First-principles data

Formula; Symmetry; System; Functional; Remark; Result
BiPd; P63/mmc; (10-10) surface, 11.1 Å film; GGA-PBE; doubtful; density of states within about 0.2 eV of the Fermi level 0.642 states/eV per atom
Fe3NiSi2; Amm2; -; GGA-PBEsol; -; "density of states within about 0.2 eV of the Fermi level 0.804 states/eV per atom; spin polarisation near the Fermi level -28.95 %; largest spin moment on one atom 1.796 μB"
SrPd2Ge2(100) surface; I4/mmm; 4.4 Å thick layer; GGA-PBEsol; -; density of states within about 0.2 eV of the Fermi level 0.696 states/eV per atom
B1 AlAs; -; -; MS2; -; "density of states within about 0.2 eV of the Fermi level 0.380 states/eV per atom; mean Fermi velocity 7.201 10⁵ m/s"
CrB(001) surface; Cmcm; 5.8 Å thick layer; GGA-PBEsol; doubtful; density of states within about 0.2 eV of the Fermi level 0.970 states/eV per atom
Ru2Al3(001) surface; I4/mmm; 21.5 Å thick layer; LDA (VWN); doubtful; density of states within about 0.2 eV of the Fermi level 0.240 states/eV per atom
CaAg; -; (001)-oriented slab, ca. 14 Å thick; WC; -; density of states within about 0.2 eV of the Fermi level 0.623 states/eV per atom
Ti5NbN6; C2/m; (100) surface, 13.5 Å film; r²SCAN; -; density of states within about 0.2 eV of the Fermi level 0.382 states/eV per atom
ordered W0.5Mo0.5; Imma; -; DFT-LDA; -; "density of states within about 0.2 eV of the Fermi level 0.537 states/eV per atom; mean Fermi velocity 7.124 10⁵ m/s"
CuSe; Pmmn; -; PBE+D3; -; "density of states within about 0.2 eV of the Fermi level 0.476 states/eV per atom; mean Fermi velocity 5.213 10⁵ m/s"
3C-Ag(001) surface; -; 4.0 Å thick layer; GGA-PBEsol; -; density of states within about 0.2 eV of the Fermi level 0.314 states/eV per atom
W2Mo; Cmmm; -; GGA-PBE; -; density of states within about 0.2 eV of the Fermi level 0.526 states/eV per atom
PdNb2O3S3; Cm; sheet, 1 layer; PBE+D3(BJ); -; density of states within about 0.2 eV of the Fermi level 0.133 states/eV per atom
CSi3; R3m; -; r²SCAN; -; "density of states within about 0.2 eV of the Fermi level 0.155 states/eV per atom; mean Fermi velocity 6.337 10⁵ m/s"
NbWSe4; C2/m; 2D sheet, 2-layer; rev-vdW-DF2; -; density of states within about 0.2 eV of the Fermi level 0.555 states/eV per atom
Ni2AsI; -; (11-20)-oriented slab, thickness ≈ 8 Å, indices referred to the ordered cell; GGA-PBE; -; density of states within about 0.2 eV of the Fermi level 0.626 states/eV per atom